DFT results

## amorphous In-Zn oxide (In:Zn = 1:2), Zn atom (bonded to 4 O; 3.51 Å from the defect) at an O vacancy (charge +2; the missing O was bonded to 1 In and 3 Zn; nearest metals Zn at 2.5 Å, In at 2.8 Å, Zn at 2.9 Å, Zn at 3.0 Å and Zn at 3.1 Å)
DFT (r2SCAN) results
remark: not checked against measurements; a learned potential made the glass; without the cell's charged background, about 0.2 eV higher per unit of positive charge; with the core hole its sign may differ
Zn 1s XPS binding energy shift (initial-state approximation) referenced to the mean of all Zn sites in the defect-free film: 0.01 eV
initial-state chemical shift of the Zn 1s XPS binding energy from the same atom's defect-free value: 0.23 eV

## amorphous ternary oxide containing gallium and zinc in a mole ratio of 1 to 5, Zn atom (bonded to 4 O; 3.68 Å from the defect) at an O vacancy holding one H (charge +1; as H on metal; the missing O was bonded to 1 Ga and 3 Zn; nearest metals Zn at 1.7 Å, Zn at 2.1 Å, Zn at 2.2 Å, Ga at 3.0 Å and Zn at 3.4 Å)
DFT (r2SCAN) results
remark: not checked against measurements; a learned potential made the glass; without the cell's charged background, about 0.2 eV higher per unit of positive charge; with the core hole its sign may differ
Zn 1s XPS binding energy shift (initial-state approximation) referenced to the mean of all Zn sites in the defect-free film: 0.41 eV
initial-state chemical shift of the Zn 1s XPS binding energy from the same atom's defect-free value: 0.06 eV

## amorphous ternary oxide containing indium and zinc in a mole ratio of 1 to 5, Zn atom (bonded to 3 O and 1 H; to 4 O without the defect; 1.88 Å from the defect) at an O vacancy holding one H (charge -1; as H on metal; the missing O was bonded to 4 Zn; nearest metals Zn at 1.9 Å, Zn at 1.9 Å, Zn at 2.0 Å, Zn at 2.5 Å and In at 3.0 Å)
DFT (r2SCAN) results
remark: not checked against measurements; a learned potential made the glass; it may ionize in a larger cell; metals trap two of the electrons, and in HSE06 such forms are almost never as stable as charge +1; without the cell's charged background, about 0.2 eV higher per unit of positive charge; with the core hole its sign may differ
Zn 1s XPS binding energy shift (initial-state approximation) referenced to the mean of all Zn sites in the defect-free film: 0.61 eV
initial-state chemical shift of the Zn 1s XPS binding energy from the same atom's defect-free value: 0.72 eV

## amorphous ternary oxide containing gallium and zinc in a mole ratio of 1 to 1, Zn atom (bonded to 4 O; 3.89 Å from the defect) at an O vacancy (charge +2; the missing O was bonded to 2 Ga and 2 Zn; nearest metals Ga at 2.2 Å, Zn at 2.4 Å, Zn at 2.5 Å, Ga at 2.6 Å and Ga at 3.2 Å)
DFT (r2SCAN) results
remark: not checked against measurements; a learned potential made the glass; without the cell's charged background, about 0.2 eV higher per unit of positive charge; with the core hole its sign may differ
Zn 1s XPS binding energy shift (initial-state approximation) referenced to the mean of all Zn sites in the defect-free film: 0.42 eV
initial-state chemical shift of the Zn 1s XPS binding energy from the same atom's defect-free value: -0.03 eV

## amorphous mixed oxide of indium, gallium and zinc in the atomic proportions 1:3:6, Zn atom (bonded to 4 O; 3.52 Å from the defect) at an O vacancy (charge +2; the missing O was bonded to 1 Ga and 3 Zn; nearest metals Zn at 2.0 Å, Zn at 2.1 Å, Zn at 2.1 Å, Ga at 2.5 Å and Zn at 3.2 Å)
DFT (r2SCAN) results
remark: not checked against measurements; a learned potential made the glass; without the cell's charged background, about 0.2 eV higher per unit of positive charge; with the core hole its sign may differ
Zn 1s XPS binding energy shift (initial-state approximation) referenced to the mean of all Zn sites in the defect-free film: -0.04 eV
initial-state chemical shift of the Zn 1s XPS binding energy from the same atom's defect-free value: 0.01 eV

## amorphous ternary oxide containing indium and zinc in a mole ratio of 1 to 3, Zn atom (bonded to 4 O and 1 H; to 4 O without the defect; 1.71 Å from the defect) at an O vacancy with one H 2.1 Å away (charge -1; as H on metal; the missing O was bonded to 2 In and 2 Zn; the metals nearest to the vacant site are Zn at 1.7 Å, In at 2.0 Å, Zn at 2.3 Å, In at 2.6 Å and Zn at 2.6 Å)
DFT (r2SCAN) results
remark: not checked against measurements; a learned potential made the glass; it may ionize in a larger cell; metals trap two of the electrons, and in HSE06 such forms are almost never as stable as charge +1; without the cell's charged background, about 0.2 eV higher per unit of positive charge; with the core hole its sign may differ
Zn 1s XPS binding energy shift (initial-state approximation) referenced to the mean of all Zn sites in the defect-free film: 0.08 eV
initial-state chemical shift of the Zn 1s XPS binding energy from the same atom's defect-free value: 0.03 eV

## low-density non-crystalline InGaZnO₄ (mass density 4.75 g/cm³), Zn atom (bonded to 4 O; 2.40 Å from the defect) at two interstitial H from a split H2 (charge 0; as one H on metal and a hydroxyl; the metals nearest to either H are In at 1.7 Å, Zn at 2.4 Å, Zn at 2.4 Å, In at 2.8 Å and Zn at 3.4 Å)
DFT (r2SCAN) results
remark: not checked against measurements; a learned potential made the glass; the structure isn't a minimum in HSE06; with the core hole its sign may differ
Zn 1s XPS binding energy shift (initial-state approximation) referenced to the mean of all Zn sites in the defect-free film: 0.72 eV
initial-state chemical shift of the Zn 1s XPS binding energy from the same atom's defect-free value: 0.46 eV

## amorphous mixed oxide of indium, gallium and zinc in the atomic proportions 2:3:1, Zn atom (bonded to 4 O; 3.79 Å from the defect) at an O vacancy holding two H (charge +2; as one H on metal and a hydroxyl; the missing O was bonded to 1 In and 2 Ga; nearest metals Ga at 1.9 Å, In at 2.1 Å, Ga at 2.5 Å, In at 3.1 Å and Ga at 3.5 Å)
DFT (r2SCAN) results
remark: not checked against measurements; a learned potential made the glass; without the cell's charged background, about 0.2 eV higher per unit of positive charge; with the core hole its sign may differ
Zn 1s XPS binding energy shift (initial-state approximation) referenced to the mean of all Zn sites in the defect-free film: -0.10 eV
initial-state chemical shift of the Zn 1s XPS binding energy from the same atom's defect-free value: 0.07 eV

## amorphous ternary oxide containing gallium and zinc in a mole ratio of 1 to 2, Zn atom (bonded to 4 O; 3.58 Å from the defect) at interstitial H (charge -1; as H on metal; nearest metals Zn at 1.6 Å, Ga at 2.9 Å, Zn at 3.0 Å, Zn at 3.2 Å and Ga at 3.4 Å)
DFT (r2SCAN) results
remark: not checked against measurements; a learned potential made the glass; usually not the lowest form at this charge; without the cell's charged background, about 0.2 eV higher per unit of positive charge; with the core hole its sign may differ
Zn 1s XPS binding energy shift (initial-state approximation) referenced to the mean of all Zn sites in the defect-free film: 0.21 eV
initial-state chemical shift of the Zn 1s XPS binding energy from the same atom's defect-free value: -0.05 eV

## amorphous mixed oxide of indium, gallium and zinc in the atomic proportions 1:2:1, Zn atom (bonded to 5 O; 3.85 Å from the defect) at interstitial H (charge +1; as a hydroxyl; nearest metals Ga at 2.4 Å, Ga at 2.5 Å, Zn at 2.9 Å, In at 3.1 Å and Ga at 3.2 Å)
DFT (r2SCAN) results
remark: not checked against measurements; a learned potential made the glass; without the cell's charged background, about 0.2 eV higher per unit of positive charge; with the core hole its sign may differ
Zn 1s XPS binding energy shift (initial-state approximation) referenced to the mean of all Zn sites in the defect-free film: -0.19 eV
initial-state chemical shift of the Zn 1s XPS binding energy from the same atom's defect-free value: -0.04 eV

## amorphous mixed oxide of indium, gallium and zinc in the atomic proportions 1:4:1, Zn atom (bonded to 4 O; 2.63 Å from the defect) at interstitial H (charge +1; as a hydroxyl; nearest metals Zn at 2.5 Å, Ga at 2.5 Å, Ga at 2.6 Å, Zn at 2.6 Å and Ga at 2.7 Å)
DFT (r2SCAN) results
remark: not checked against measurements; a learned potential made the glass; without the cell's charged background, about 0.2 eV higher per unit of positive charge; with the core hole its sign may differ
Zn 1s XPS binding energy shift (initial-state approximation) referenced to the mean of all Zn sites in the defect-free film: 0.21 eV
initial-state chemical shift of the Zn 1s XPS binding energy from the same atom's defect-free value: -0.04 eV